Calculated properties

GFN1-xTB (tight binding) predicts that tetragonal Si2GeC (P-4m2, #115) has an average DOS within approximately ±0.4 eV of the Fermi level of 0.111 states/eV per atom and an ω_max(Γ) of the simulation cell of 490.4 1/cm. PBE gives Zr4WC5 (R-3m) an average DOS within approximately ±0.4 eV of the Fermi level of 0.241 states/eV per atom. PBEsol gives Bi incorporated on the Nb sublattice (Bi_Nb) in hexagonal TaNb2N3 (tantalum niobium nitride) (P-6m2, #187) (+1.5% biaxial strain in the (0001) plane, 1/8 doping) an average DOS within approximately ±0.4 eV of the Fermi level of 0.204 states/eV per atom. PBE predicts that vanadium incorporated on the Ti sublattice in rhombohedral ordered Zr0.5Ti0.5N (R-3m, #166) (V doping level: 25%) has an average DOS within approximately ±0.4 eV of the Fermi level of 0.374 states/eV per atom, a spin polarization near the Fermi level of 0.45 % and a highest spin magnetic moment among all atomic sites of 1.230 Bohr magnetons. PBE predicts that Ta incorporated on the Nb sublattice (Ta_Nb) in 3R-Nb2CS2 (Ta doping level: 12.5%) has an average DOS within approximately ±0.4 eV of the Fermi level of 0.284 states/eV per atom. PBEsol gives hcp Pd (P63/mmc, #194) (remark: doubtful) an average DOS within approximately ±0.4 eV of the Fermi level of 1.698 states/eV per atom. PBE gives Ge incorporated on the Sb sublattice (Ge_Sb) (next to 1 B and 3 Ga) in rhombohedral GaBSb2 (R3m, #160) (Ge doping level: 7.14%) an average DOS within approximately ±0.4 eV of the Fermi level of 0.114 states/eV per atom. PBE predicts that VNbO4 (Pmma) has an average DOS within approximately ±0.4 eV of the Fermi level of 0.411 states/eV per atom, a spin polarization near the Fermi level of 53.39 % and a highest spin magnetic moment among all atomic sites of 1.071 Bohr magnetons. r2SCAN gives a neutral S-on-Co antisite in costibite CoSbS (Pmn21) (24-atom cell) an average DOS within approximately ±0.4 eV of the Fermi level of 0.230 states/eV per atom. rev-vdW-DF2 gives Pb incorporated on the In sublattice (Pb_In) in trigonal ordered In0.25Ga0.75Te (P3m1, #156) (1 in every 4 substituted) an average DOS within approximately ±0.4 eV of the Fermi level of 0.101 states/eV per atom. PBE predicts that tetragonal ordered Hf0.5Ti0.5N (P4/mmm, #123) has an average DOS within approximately ±0.4 eV of the Fermi level of 0.407 states/eV per atom. r2SCAN predicts that Nb incorporated on the Ta sublattice (Nb_Ta) in hexagonal TaWO4 (tantalum tungsten oxide) (P-6m2, #187) (1 in every 4 substituted) has an average DOS within approximately ±0.4 eV of the Fermi level of 0.328 states/eV per atom. PBEsol predicts that Cu incorporated on the Co sublattice (Cu_Co) in cubic intermetallic MoCo2 (Fd-3m, #227) (1 in every 16 substituted) has an average DOS within approximately ±0.4 eV of the Fermi level of 1.559 states/eV per atom, a spin polarization near the Fermi level of -9.00 % and a highest spin magnetic moment among all atomic sites of 0.349 Bohr magnetons. PBEsol predicts that Hf substituting for Sc in ScTiC2 (R-3m) (25% Hf) has an average DOS within approximately ±0.4 eV of the Fermi level of 0.346 states/eV per atom. PBE predicts that a neutral missing N atom (v_N) in rhombohedral AlInNSb (R3m, #160) (cell size N_atoms = 28) has an average DOS within approximately ±0.4 eV of the Fermi level of 0.244 states/eV per atom. AM05 gives NbTi3C4 (Pmmm) an average DOS within approximately ±0.4 eV of the Fermi level of 0.245 states/eV per atom.